Q: What does r2SCAN meta-GGA give for tetragonal SrMgIn$_{2}$Ga (space group I$\bar{4}$m2, #119)?
A: The field gradient Vzz (Ga) is -1.82 ×10²¹ V/m², the field gradient's asymmetry (Ga) is 0.00, the quadrupole coupling size (Ga) is 7.51 MHz and the highest NQR line (Ga) is 3.76 MHz.

Q: What does r2SCAN meta-GGA give for orthorhombic Y$_{2}$PtSi (space group Amm2, #38)?
A: The field gradient Vzz (Si) is 1.38 ×10²¹ V/m² and the field gradient's asymmetry (Si) is 0.73.

Q: What does r2SCAN meta-GGA give for monoclinic Nb$_{3}$Mn$_{8}$In (space group Cm, #8)?
A: The field gradient Vzz (In) is 4.12 ×10²¹ V/m², the field gradient's asymmetry (In) is 0.93, the quadrupole coupling size (In) is 77.0 MHz and the highest NQR line (In) is 11.9 MHz.

Q: What does r2SCAN+U give for LiTl2CoF6 (space group Immm)?
A: The field gradient Vzz (Li) is -0.058 ×10²¹ V/m², the field gradient's asymmetry (Li) is 0.13, the quadrupole coupling size (Li) is 0.056 MHz, the highest NQR line (Li) is 0.028 MHz, the field gradient Vzz (Tl) is -0.92 ×10²¹ V/m² and the field gradient's asymmetry (Tl) is 0.90.

Q: What does r2SCAN+rVV10 give for orthorhombic SiOF$_{2}$ (space group Pnna, #52)?
A: The field gradient Vzz (F) is 10.8 ×10²¹ V/m² and the field gradient's asymmetry (F) is 0.08.

Q: What does r2SCAN meta-GGA give for Hf2Fe3Sn (space group P63/mmc)?
A: The field gradient Vzz (Hf) is -7.83 ×10²¹ V/m², the field gradient's asymmetry (Hf) is 0.00, the quadrupole coupling size (Hf) is 638 MHz, the highest NQR line (Hf) is 137 MHz, the field gradient Vzz (Fe) is -3.55 ×10²¹ V/m² and the field gradient's asymmetry (Fe) is 0.53.

Task: estimate the r2SCAN meta-GGA result for orthorhombic La$_{2}$MgIr$_{2}$ (space group Immm, #71).
Answer: field gradient Vzz (La) 6.75 ×10²¹ V/m², field gradient's asymmetry (La) 0.65, quadrupole coupling size (La) 33.6 MHz, highest NQR line (La) 6.89 MHz, field gradient Vzz (Mg) 3.55 ×10²¹ V/m² and field gradient's asymmetry (Mg) 0.49

Q: What does r2SCAN+U give for monoclinic Ce$_{2}$AlVO$_{6}$ (space group P2$_{1}$/c, #14)?
A: The field gradient Vzz (Al) is -0.96 ×10²¹ V/m², the field gradient's asymmetry (Al) is 0.68, the quadrupole coupling size (Al) is 3.42 MHz, the highest NQR line (Al) is 0.953 MHz, the field gradient Vzz (V) is -8.38 ×10²¹ V/m² and the field gradient's asymmetry (V) is 0.07.